Simulation summary

DFT (PBE) gives hexagonal Hf-In-Ga compound Hf3In2Ga3 (space group P-6m2) a near-Fermi-level density of states (DOS, window half-width ≈ 0.2 eV) of 0.563 states/eV per atom.
DFT (PBEsol) gives trigonal Ni-Pt-Al compound NiPtAl3 (space group P3m1) a near-Fermi-level density of states (DOS, window half-width ≈ 0.2 eV) of 0.209 states/eV per atom.
DFT (PBE) gives cubic yttrium iron aluminum oxide (Y2FeAlO6) (space group Fm-3m) (under an applied pressure of 20 GPa) a near-Fermi-level density of states (DOS, window half-width ≈ 0.2 eV) of 0.348 states/eV per atom, a spin polarization P close to the Fermi level of -99.98 % and a maximum site-projected spin moment of 0.791 μB.
DFT (PBEsol) gives MoC2 (space group P6222) a near-Fermi-level density of states (DOS, window half-width ≈ 0.2 eV) of 0.357 states/eV per atom.